Q: What does WC give for the (100) facet of CuIn₅ (I4/mcm) (3.5 Å thick) (remark: doubtful: it includes the strain energy of another functional's geometry)?
A: The surface energy per unit area is 0.69 J/m^2.

Q: What does MACE-MPA-0 (machine-learned potential) give for the (110) facet of Ca₂YAg (P4mm) (7.7 Å thick)?
A: The surface energy per unit area is 0.54 J/m^2.

Task: estimate the r2SCAN result for the (100) facet of Zr₃Ta₂C₅ (C2/m) (14.0 Å thick).
Answer: surface energy per unit area 4.24 J/m^2

Task: estimate the r2SCAN result for the (11-20) facet of PdNi (P3m1) (4.0 Å thick).
Answer: surface energy per unit area 1.88 J/m^2

Q: What does r2SCAN give for the (110) facet of RhSn₄ (Ccce) (11.1 Å thick)?
A: The surface energy per unit area is 0.71 J/m^2.

Task: estimate the LDA result for the (110) facet of CsCl-type potassium fluoride (6.7 Å thick) (remark: doubtful: it includes the strain energy of another functional's geometry).
Answer: surface energy per unit area 0.45 J/m^2

Q: What does PBEsol give for the (110) facet of ZrAu₂Al (Fm-3m) (4.6 Å thick)?
A: The surface energy per unit area is 1.40 J/m^2.

Task: estimate the HSE06 result for the (11-20) surface of BaPd2Ge (P63/mmc) (4.4 Å film) (remark: doubtful: it includes the strain energy of another functional's geometry).
Answer: surface energy per unit area 0.72 J/m^2

Q: What does PBEsol give for the (110) facet of MgPd₂Cu (Fm-3m) (4.3 Å thick)?
A: The surface energy per unit area is 1.45 J/m^2.

Task: estimate the PBEsol result for the (010) facet of SrZrPdTe₃ (P2₁/m) (8.2 Å thick).
Answer: surface energy per unit area 0.67 J/m^2

Q: What does PET-OMat-S (machine-learned potential) give for the (10-10) facet of NbV₅ (P-3m1) (11.1 Å thick)?
A: The surface energy per unit area is 2.43 J/m^2.

Task: estimate the SG4 result for the (110) facet of YAu₈Al₂ (C2/m) (4.0 Å thick) (remark: doubtful: it includes the strain energy of another functional's geometry).
Answer: surface energy per unit area 1.15 J/m^2

Q: What does HSE06 give for the (001) facet of RbTlAu₂I₄ (I222) (13.0 Å thick)?
A: The surface energy per unit area is 0.05 J/m^2.

Q: What does PBEsol give for the (110) facet of ordered Cd₀.₅Hg₀.₅Te (I-42d) (6.9 Å thick)?
A: The surface energy per unit area is 0.24 J/m^2.

Q: What does OFR2 give for the (11-20) facet of Cu₄Al₃ (R3m) (5.4 Å thick) (remark: doubtful: it includes the strain energy of another functional's geometry)?
A: The surface energy per unit area is 1.29 J/m^2.

Q: What does r2SCAN give for the (101) facet of V₅Se₄ (I4/m) (9.2 Å thick) (remark: doubtful: the cells may differ in a second way, such as a distortion that only some of them made, so their differences needn't come from the stated change)?
A: The surface energy per unit area is 1.33 J/m^2.

Task: estimate the CHGNet 0.3.0 (machine-learned potential) result for the (001) facet of tetragonal cesium superoxide (14.3 Å thick).
Answer: surface energy per unit area 0.10 J/m^2

Task: estimate the SCAN+rVV10 result for the (010) facet of Ag₂HgSiS₃Se (Cm) (7.9 Å thick) (remark: doubtful: it includes the strain energy of another functional's geometry).
Answer: surface energy per unit area 0.40 J/m^2

Task: estimate the HSE06 result for the (110) facet of VRu₃Si₂ (P4/mmm) (6.2 Å thick) (remark: doubtful: it includes the strain energy of another functional's geometry).
Answer: surface energy per unit area 2.19 J/m^2

Q: What does r2SCAN+D3(BJ)-ATM give for the (010) facet of K₂HgTe₂ (C2/m) (3.5 Å thick)?
A: The surface energy per unit area is 0.20 J/m^2.

Q: What does r2SCAN+D3(BJ) give for the (11-20) facet of Zr₃NbC₂N₂ (P-6m2) (7.9 Å thick)?
A: The surface energy per unit area is 3.40 J/m^2.

Q: What does r2SCAN+SOC give for the (11-20) facet of HfZr₂MoC₄ (R3m) (8.1 Å thick) (remark: doubtful: it includes the strain energy of another functional's geometry)?
A: The surface energy per unit area is 3.13 J/m^2.

Task: estimate the MACE-MPA-0+D3(BJ) (machine-learned potential) result for the (11-20) surface of RbScTe2 (P63/mmc) (8.5 Å film).
Answer: surface energy per unit area 0.55 J/m^2

Q: What does HSE06 give for the (11-20) surface of SrYAu2Zn2 (P-3m1) (6.8 Å film) (remark: doubtful: it includes the strain energy of another functional's geometry)?
A: The surface energy per unit area is 1.02 J/m^2.

Q: What does MEAM (force field) give for the (311) facet of L12 MnNi₃ (Pm-3m) (6.3 Å thick)?
A: The surface energy per unit area is 1.93 J/m^2.

Q: What does r2SCAN+D3(BJ)-ATM+SOC give for the (100) facet of ordered In₀.₄Ga₀.₆As₀.₄Sb₀.₆ (Imm2) (8.6 Å thick) (remark: doubtful: it includes the strain energy of another functional's geometry)?
A: The surface energy per unit area is 0.62 J/m^2.

Q: What does MACE-MPA-0 (machine-learned potential) give for the (001) facet of Sc₃Cu (Pnma) (9.0 Å thick)?
A: The surface energy per unit area is 1.33 J/m^2.

Task: estimate the PBEsol result for the (110) facet of FeF₂ (iron(II) fluoride) (C2/m) (3.7 Å thick) (remark: not the ground state).
Answer: surface energy per unit area 0.32 J/m^2

Q: What does HISS+SOC give for the (100) facet of InGa₃Al₂N₆ (C2) (14.4 Å thick) (remark: doubtful: it includes the strain energy of another functional's geometry)?
A: The surface energy per unit area is 2.18 J/m^2.

Task: estimate the r2SCAN result for the (101) facet of Y₃Ag₂In (P4/mmm) (3.4 Å thick).
Answer: surface energy per unit area 1.25 J/m^2

Task: estimate the vdW-DF-cx result for the (010) surface of SrRh2Ga2 (Fddd) (10.5 Å film) (remark: doubtful: it includes the strain energy of another functional's geometry).
Answer: surface energy per unit area 1.58 J/m^2

Task: estimate the PBEsol result for the (010) facet of NpPt (Cmcm) (10.3 Å thick).
Answer: surface energy per unit area 1.25 J/m^2